Computed values

According to DFT-HSE06, a N-for-C substitution paired with an O-for-C substitution in 4H-CSi (P6₃mc) (4H polytype, charge 0, spin 1/2, on the hexagonal site of C and the quasi-cubic site of C, about Cs symmetry, nucleus: Si with 4 C at 1.87 to 1.90 Å, 3.1 Å from the atom with the most spin, mean of 2 alike) (remark: this charge is never the stable one) has an integrated spin magnetization in the atom's Voronoi volume of 0.010 electrons, a site-projected net spin of s character (PAW sphere) of 0.004 electrons, a p-projected spin magnetization within the atom's PAW sphere of 0.002 electrons and a N_d↑ − N_d↓ in the atom's PAW sphere of 0.001 electrons.

At the r2SCAN on HSE06 geometries level, Ag on Si's site next to interstitial H in diamond cubic Si (Fd-3m) (charge -1, spin 1/2, about Cs symmetry, nucleus: Si with 4 Si at 2.36 to 2.37 Å, 2.36 Å from the atom with the most spin, mean of 2 alike) (remark: not fully relaxed) shows an integrated spin magnetization in the atom's Voronoi volume of 0.037 electrons.

At the DFT-HSE06 level, Si on Hf's site next to a vacancy of O in monoclinic HfO2 (P21/c) (charge +1, spin 1/2, on the O site with 3 Hf at a mean 2.08 Å, about C1 symmetry, nucleus: Hf with 6 O at 2.02 to 2.29 Å, 3.8 Å from the atom with the most spin) (remark: this charge is never the stable one) shows an integrated spin magnetization in the atom's Voronoi volume of 0.292 electrons, a site-projected net spin of s character (PAW sphere) of 0.007 electrons, a p-projected spin magnetization within the atom's PAW sphere of 0.007 electrons and a N_d↑ − N_d↓ in the atom's PAW sphere of 0.129 electrons.

According to DD-PBE0 on HSE06 geometries, a C-for-N substitution in beta-N₄Si₃ (charge 0, spin 1/2, on the N site with 3 Si at a mean 1.73 Å, about C3h symmetry, nucleus: Si with 3 N at 1.73 to 1.74 Å and 1 C at 1.81 Å, 1.81 Å from the atom with the most spin, mean of 3 alike) has an integrated spin magnetization in the atom's Voronoi volume of 0.018 electrons.